Simulation summary

Crystal	Space group	Theory	Remark	Structural energy difference ΔE relative to the fcc phase [meV/atom]
hcp Pt	P63/mmc	EAM (force field)	doubtful: it relaxed to a cell whose proportions differ from the given one's by over 8%	18.05